First-principles data

Compound & Symmetry & Method & Remark & Direct absorption edge (α = 1 μm⁻¹) [eV] & Theoretical energy difference ΔE (absorption onset minus band gap) [eV] & Direct absorption edge (α = 10 μm⁻¹) [eV] & α_dir(589 nm) [per μm] & Ideal solar cell efficiency for a 0.5 μm thick absorber with direct absorption only [%] \\
\hline
C3H6AuIN2S & P2_1/c, no. 14 & r2SCAN+rVV10 shifted to the HSE06 gap & - & 3.62 & 0.05 & 3.65 & 0.00 & 0.8 \\
Ca2FeGaO5 & Pnma & r2SCAN+U shifted to the HSE06 gap & - & 3.57 & 0.29 & 4.61 & 0.00 & 1.3 \\
RbSrGaF6 & P312 & r2SCAN shifted to the HSE06 gap & - & 8.46 & 0.36 & 9.02 & 0.00 & 0.0 \\
RbTbO2 & R-3m, no. 166 & r2SCAN shifted to the HSE06 gap & 4f levels left out & 5.21 & 0.17 & 5.50 & 0.00 & 0.0 \\
Zr(HPO3)2 & P-3m1 & r2SCAN+rVV10 shifted to the HSE06 gap & - & 6.56 & 0.51 & 6.86 & 0.00 & 0.0 \\
Na3PO3S & R3c & r2SCAN shifted to the HSE06 gap & - & 5.83 & 0.38 & 6.71 & 0.00 & 0.0 \\
Na2PbTcF8 & P2/m, no. 10 & r2SCAN shifted to the HSE06 gap & - & 3.85 & 0.02 & 3.89 & 0.00 & 0.2 \\
Na4SeO5 & I4, no. 79 & r2SCAN shifted to the HSE06 gap & - & 4.07 & 0.73 & 4.93 & 0.00 & 0.2 \\
C14H22O2 & P2_1, no. 4 & r2SCAN+rVV10 shifted to the HSE06 gap & - & 6.36 & 0.86 & 7.42 & 0.00 & 0.0 \\
GdCoH6 & R-3m, no. 166 & r2SCAN shifted to the HSE06 gap & - & 3.63 & 1.05 & 3.94 & 0.00 & 0.5 \\
C22H18CuLu2N2O18 & P-1, no. 2 & r2SCAN+rVV10 shifted to the HSE06 gap & - & 4.68 & 0.56 & 5.44 & 0.00 & 0.0 \\
C7H12NO5P & P-1, no. 2 & r2SCAN+rVV10 shifted to the HSE06 gap & - & 5.00 & 0.06 & 5.10 & 0.00 & 0.0 \\
Li4MnGeO6 & C2, no. 5 & r2SCAN+U shifted to the HSE06 gap & - & 4.51 & 0.18 & 4.59 & 0.00 & 0.0 \\
buetschliite-type K2Mn(SeO3)2 & - & r2SCAN+U shifted to the HSE06 gap & - & 5.04 & 0.27 & 6.09 & 0.00 & 0.0 \\
NH4SbCl6 & C2/c, no. 15 & r2SCAN+rVV10 shifted to the HSE06 gap & - & 3.51 & 0.11 & 3.76 & 0.00 & 1.2 \\
Ba2YCu2InO7 & P4/mmm, no. 123 & r2SCAN shifted to the HSE06 gap & - & 3.18 & 0.50 & 3.21 & 0.00 & 2.5 \\
CeMgTeO6 & P-31c, no. 163 & r2SCAN shifted to the HSE06 gap & - & 3.41 & 0.09 & 3.80 & 0.00 & 1.5 \\
CuSbF7 & Imma, no. 74 & r2SCAN shifted to the HSE06 gap & - & 5.68 & 0.81 & 6.31 & 0.00 & 0.0 \\
K2NaNpO5 & Immm & r2SCAN shifted to the HSE06 gap + SOC & - & 2.91 & 0.20 & 4.21 & 0.00 & 5.2 \\
zircon-type holmium orthovanadate & - & r2SCAN shifted to the HSE06 gap & 4f levels left out & 4.84 & 0.36 & 5.24 & 0.00 & 0.0 \\
BaZr4(PO4)6 & R-3 & r2SCAN shifted to the HSE06 gap & - & 6.47 & 0.04 & 6.61 & 0.00 & 0.0 \\
Rb4AuI2Br & P2/m & r2SCAN+rVV10 shifted to the HSE06 gap & - & 3.94 & 0.01 & 4.12 & 0.00 & 0.1 \\
Mn3Ga2Cl8 & C2/m & r2SCAN+U+rVV10 shifted to the HSE06 gap & - & 4.50 & 0.13 & 4.74 & 0.00 & 0.0 \\
K3Al(PO4)2 & C2/m & r2SCAN shifted to the HSE06 gap & - & 8.17 & 1.14 & 9.02 & 0.00 & 0.0 \\
CsPb2PuBr8 & P2/m, no. 10 & r2SCAN+rVV10 shifted to the HSE06 gap & - & 4.04 & 0.75 & 5.44 & 0.00 & 0.1 \\
Tl2BaMo2O8 & R-3m, no. 166 & r2SCAN shifted to the HSE06 gap & - & 4.71 & 0.05 & 4.84 & 0.00 & 0.0 \\
Ca6Co3ScO12 & C2, no. 5 & r2SCAN+U shifted to the HSE06 gap & - & 2.77 & 0.02 & 3.60 & 0.00 & 7.4 \\
K6H2Cl3F & C2/m & r2SCAN+rVV10 shifted to the HSE06 gap & - & 5.49 & 0.20 & 5.68 & 0.00 & 0.0 \\
KBeAmF6 & P2_1/m, no. 11 & r2SCAN shifted to the HSE06 gap & - & 7.13 & 3.30 & 7.66 & 0.00 & 0.0 \\
C2H12CuN8O8 & C2/c, no. 15 & r2SCAN+rVV10 shifted to the HSE06 gap & - & 3.12 & 0.08 & 3.74 & 0.00 & 2.1 \\
Rb2U3TaO12 & C2/m, no. 12 & r2SCAN+U shifted to the HSE06 gap & - & 2.89 & 0.03 & 4.42 & 0.00 & 1.2 \\
C2H5N3S2 & P2_1, no. 4 & r2SCAN+rVV10 shifted to the HSE06 gap & - & 3.36 & 0.18 & 3.65 & 0.00 & 2.0 \\